Calculated properties

According to DD-PBE0 on HSE06 geometries, the In–Ta complex (In_Hf–Ta_Hf) in monoclinic hafnia [P21/c] (q = -1, S = 1/2, approximately C1 symmetry) has a net spin on all the Hf atoms of 0.07 electrons, a net spin on all the In atoms of 0.01 electrons, a net spin on all the O atoms of 0.25 electrons and a net spin on all the Ta atoms of 0.68 electrons. At the r2SCAN level, an O atom (bonded to 1 In and 2 Ga; 3.71 Å from the defect) at interstitial H (charge +1; as a hydroxyl; nearest metals Ga at 2.4 Å, Ga at 2.5 Å, Ga at 2.6 Å, In at 2.8 Å and Ga at 2.8 Å) in a-InGaO (In:Ga = 1:5) (remark: not checked against measurements; a learned potential made the glass; without the cell's charged background, about 0.2 eV higher per unit of positive charge; with the core hole its sign may differ) shows an initial-state O 1s binding-energy shift (relative to its element's mean in the defect-free film) of -0.23 eV and an initial-state O 1s binding-energy shift (relative to the same atom without the defect) of 0.14 eV. At the HSE06 level, Mg on Si's site next to interstitial F in 4H-SiC [P63mc] (on the hexagonal site of Si, net spin 0 μB at charge -1 and 1 μB at charge -2, in a metastable form at charge -1) (remark: a lower electronic state was found; one charge is never the lowest (negative U); from an extrapolated curve; such values missed their lab check) shows a relaxation energy (charge -2, from the geometry of charge -1) of 6.05 eV. According to r2SCAN ΔSCF on r2SCAN+rVV10 geometries, a C atom (in C11H10Co2O5; bonded to O and Co; one of 5 alike) of the adsorbed product of the step CCTBA → CO* + C11H10Co2O5* (CCTBA dissociates at its Co-C bond) on bare Al(111) (coverage 0.91 per nm²) (remark: not checked against measurements; the product may have lower forms) has a core-level C 1s binding-energy shift (relative to C bonded to O and Co in gaseous CCTBA, a mean over 6 such atoms, after adding the adsorbate-free surface's work function) of -2.57 eV, an initial-state part of the C 1s shift (relative to C bonded to O and Co in gaseous CCTBA, a mean over 6 such atoms, after adding the adsorbate-free surface's work function) of -0.02 eV and a final-state (screening) part of the C 1s shift (relative to C bonded to O and Co in gaseous CCTBA, a mean over 6 such atoms, after adding the adsorbate-free surface's work function) of -2.55 eV.